First-principles data

compound	system	method	remark	²H C_Q [MHz]	asymmetry parameter η of the electric field gradient tensor
amorphous InGaZnO4	H atom (neighbours Zn at 1.63 Å (which has 3 O), In at 2.09 Å (5 O), In at 2.44 Å (5 O); nearest O at 2.63 and 2.75 Å) at an O vacancy holding one H (charge +1; as H on metal; the missing O was bonded to 3 In and 1 Zn; nearest metals Zn at 1.8 Å, In at 2.2 Å, In at 2.3 Å, In at 2.5 Å and Zn at 3.0 Å)	LAK on r2SCAN geometries	such values missed their lab check, which had only other elements; a learned potential made the glass	0.054	0.43